1. La3AlTe6 in Cmc21, (110) surface: r²SCAN γ<sub>surf</sub> 0.4 J/m^2
2. monoclinic Cs<sub>16</sub>Hg<sub>7</sub>CdI<sub>8</sub>Br<sub>24</sub>(001) surface in Cm: r²SCAN γ<sub>surf</sub> 0.1 J/m^2